DFT results

| crystal | space group | case | functional | remark | result | measured |
|---|---|---|---|---|---|---|
| ordered CuIn0.5Ga0.5O2 | Pnnm | (100) biaxial strain, ε_∥ = +2%, ε_⊥ = 0 | PBE | doubtful: the gap is so narrow that the bands may be inverted | electron effective mass m* 0.42 m₀ | - |
| ZnAl2SiO6 | P4/mmm | - | PBE | doubtful: it includes the strain energy of another functional's geometry | heat of formation -1.17 eV atom⁻¹ | - |
| ordered In0.4Ga0.6Sb | Imm2 | uniaxially strained by -1.2% along [100] | PBEsol | - | calculated bandgap 0.00 eV | unstrained In0.4Ga0.6Sb (alloy, F-43m): band gap = 0.4 eV (polycrystal, 300 K, electrical and optical) |
| CdAl | Pm-3m | - | PBEsol | - | heat of formation 0.23 eV atom⁻¹ | - |
| h-BN | - | -1.5% equibiaxial strain in (0001) | vdW-DF | doubtful | harmonic mean of the directional hole effective masses 1.150 m₀ | - |
| GaB5N4P2 | Amm2 | - | MACE-MPA-0+D3(BJ) (machine-learned potential) | doubtful: it relaxed to a cell whose proportions differ from the given one's by over 8% | lowest zone-center optical phonon frequency (negative if imaginary) -132.1 1/cm | - |
| BaSnZr2O6 | P4/mmm | - | PBE | - | cell volume per atom 14.9 Å3/atom | - |
| PtPdSi2 | P21 | - | r2SCAN | - | heat of formation -0.61 eV atom⁻¹ | - |